Simulation summary

formula  symmetry  case  theory  remark  result
BaLaAuTe2S  Cmcm  electrons  r2SCAN+SOC  The undoped crystal's own electrons and holes change the coefficient by 10 μV/K or more up to 10¹⁸ per cm³ at 900 K, and the second set's often at heavier doping and lower temperature too. Those values hang on the gap, and on giving electrons and holes the same relaxation time. r2SCAN usually makes a gap too narrow  highest power factor normalised by the relaxation time at 300 K with a Seebeck coefficient of magnitude no less than 100 microvolts per K 5.4 ×10¹⁰ W/(m K² s)
Al1 B1 Ca1 O4  Ccc2  electrons in the conduction band  r2SCAN+SOC  -  (PF/τ)_max (300 K) 3.0 ×10¹⁰ W/(m K² s); (PF/τ)_max (600 K) 8.4 ×10¹⁰ W/(m K² s); (PF/τ)_max (900 K) 15 ×10¹⁰ W/(m K² s)